The (0001) surface of Ga2O3 (R-3m) was studied in r²SCAN+rVV10, where its surface energy σ equals 0.2 J m-2.

lithium bismuthate (LiBiO₃) (R3c) was studied in DFT-r2SCAN, where its G-modulus equals 73 GPa and its elastic modulus (E) equals 178 GPa.